Simulation summary

crystal	space group	system	functional	remark	result	measured
ordered CaSe$_{0.5}$S$_{0.5}$ (101) surface	P$\bar{4}$m2	-	r2SCAN+rVV10	-	γ$_{surf}$ 0.7 J/m2	-
Dy$_2$SnSe	I4$_1$/amd	-	r²SCAN	4f moments left out	magnetic moment per atom 0.0 Bohr magnetons per atom	-
HfMoO4	C2/m	-	r2SCAN+U	-	formation enthalpy -2.9 eV per atom	-
Ba2Zr2Si3O12	P213	-	r²SCAN	-	formation enthalpy -3.4 eV per atom	-
Ca2Pd10H	Cmm2	-	r²SCAN	-	volume per atom 17 Å³/atom	-
GaAsTe (001) surface	Pnma	-	r2SCAN+rVV10	-	γ$_{surf}$ 0.2 J/m2	-
Lu4N2S3	C2/m	-	HSE	-	theoretical minimum direct band gap 2.44 eV	-
calcium tellurate (CaTeO$_4$)	Pbcn	-	r²SCAN	-	modulus of rigidity 44 GPa; elastic modulus 115 GPa	-
Ba$_5$Cr$_5$O$_{14}$	P$\bar{3}$m1	-	HSE	-	formation enthalpy -2.5 eV per atom	-
Sn$_8$Ge$_{15}$ReO$_{48}$ (11$\bar{1}$) surface	P1	-	r²SCAN	-	γ$_{surf}$ 0.8 J/m2	-
Zr3WN6	Ibca	-	r²SCAN	-	theoretical energy gap 1.0 eV	-
As$_3$Se$_4$ (10$\bar{1}$7) surface	R$\bar{3}$m	-	r2SCAN+D4	-	γ$_{surf}$ 0.2 J/m2	-
Bi$_3$AsTe$_6$	R3m	-	HSE	-	volume per atom 34 Å³/atom	-
BiInS$_2$	R$\bar{3}$m	point defect $\mathrm{V_{Bi}}^{0}$	r²SCAN	-	change in total cell magnetization due to one vacancy 0.00 Bohr magnetons	-
Ba$_3$PdAs$_2$ (201) surface	Pnma	-	r2SCAN+rVV10	may be polar	γ$_{surf}$ 0.7 J/m2	-
ordered Hf$_{2.5}$Zr$_{0.5}$C$_2$	C2/m	point defect $\mathrm{Al_{i}}$	r²SCAN	-	E$_b$ of one added Al atom -2.46 eV; voltage on addition of one Al atom -0.82 V; volume occupied by a single inserted Al atom 18.0 Å^3; change in total magnetic moment of the cell on adding one Al atom 0.00 Bohr magnetons	-
alpha-magnesium orthogermanate	-	-	HSE	-	theoretical minimum direct band gap 5.50 eV; ρ$_{calc}$ 4.03 g cm⁻³; formation energy ΔE$_{cp}$ relative to the most competing phases 12 meV per atom	density = 4.029 g/cm³ (olivine, single crystal, 298 K); Mg2GeO4 (spinel, Fd-3m): optical gap = 5.1 eV (film, spectroscopic ellipsometry)
MgTi3N	Pm-3m	-	r²SCAN	-	formation enthalpy -0.8 eV per atom	-
Ba$_3$Rh(CN)$_3$	P6$_3$/m	-	G0W0 from r2SCAN (with r2SCAN's spin-orbit coupling added)	-	theoretical direct QP gap (G₀W₀+SOC) 1.87 eV; theoretical ΔE$_g$ (direct minus fundamental, SOC-corrected G0W0) 0.58 eV	-
Gd$_4$SiI$_5$	C2/m	-	r²SCAN	-	formation enthalpy -1.4 eV per atom	-
indium tantalate (InTaO$_4$)	Cmmm	-	r²SCAN	-	magnetic moment per atom 0.0 Bohr magnetons per atom	-
Cu2CdGeSe3S	Cm	(111) surface	r²SCAN	-	γ$_{surf}$ 0.5 J/m2	-
HoSbO$_4$	P$\bar{1}$	-	r²SCAN	-	volume per atom 12 Å³/atom	-
TiSn$_2$O$_4$ (110) surface	P4$_2$/mbc	-	r²SCAN	-	ionization energy 5.0 eV	-
TaSe$_5$	Cmcm	no spin	r2SCAN+D4	-	formation enthalpy -0.4 eV per atom	-
copper (Cu)	Fm$\bar{3}$m	no spin	r²SCAN	-	ρ$_{calc}$ 9.23 g cm⁻³; atomisation energy per atom 3.89 eV per atom; DOS at E$_F$ 0.285 per eV per atom	Cu (Fm-3m): density = 8960 kg/m³ (at STP), cohesive energy = 340 kJ/mol (heat of atomisation)
ZrAl3-type MnPd$_3$ (001) surface	-	-	RPA, on RPBE's structures	-	E$_{ads}$(H) from the RPA -0.40 eV	-
Ba3Sb2O8	R-3m	(01-15) surface	the study of adsorption in HSE06+D4 (starting from r2SCAN's structures)	-	HSE06+D4 adsorption energy of hydrogen -0.23 eV	-
monoclinic tridymite (SiO2)	Cc	interstitial N	r²SCAN	with one O atom pushed out of its site	volume occupied by a single inserted N atom 7.6 Å^3	-
Mg$_3$Ni$_4$Si$_4$N$_3$	I4/mmm	-	r²SCAN	-	volume per atom 12 Å³/atom	-
GdTa$_3$O$_9$	P2$_1$/m	-	r2SCAN+rVV10	-	modulus of rigidity 94 GPa; elastic modulus 234 GPa	-
Ba$_2$ThO$_4$	Pbca	-	r²SCAN	-	B$_0$ 92 GPa	-